DFT results

TASK on r²SCAN geometries run on SnO2 (P42/mnm) with W on 6.25% of the Sn sites (1.7×10²¹ cm⁻³), periodic array of neutral dopants, at the undoped r2SCAN lattice, no spin-orbit coupling (remark: not checked against measurements; dopant states pin the Fermi level, so the carrier count is an estimate) finished: mean energy of the third-lowest majority-spin W d level in the conduction band (above the valence band edge) = 4.18 eV, bottom of the third-lowest majority-spin W d level in the conduction band (above the valence band edge) = 4.15 eV, top of the third-lowest majority-spin W d level in the conduction band (above the valence band edge) = 4.20 eV, filling of the third-lowest majority-spin W d level in the conduction band = 0.0 %, share on W of the third-lowest majority-spin W d level in the conduction band = 77 %